Simulation summary

| Compound | Symmetry | Functional | Result |
|---|---|---|---|
| RuAsO4 | I41md | PBEsol | lowest zone-center optical phonon frequency (negative if imaginary) 129.8 1/cm |
| TiNi2Si | Fm-3m, #225 | optB88-vdW | heat of formation -0.59 eV/atom |